First-principles data

PdSiSe3 (C2/m) | r2SCAN+rVV10 shifted to the HSE06 gap | calculated onset above band gap: 0.28 eV | onset of direct absorption at 10 per μm: 2.37 eV | direct absorption at 589 nm: 0.76 per μm | efficiency of an ideal solar cell 0.5 μm thick by direct absorption: 16.9 %
SnGeMoO6 (P42nm) | r2SCAN shifted to the HSE06 gap | calculated onset above band gap: 0.11 eV | onset of direct absorption at 10 per μm: 2.07 eV | direct absorption at 589 nm: 16 per μm | efficiency of an ideal solar cell 0.5 μm thick by direct absorption: 16.2 %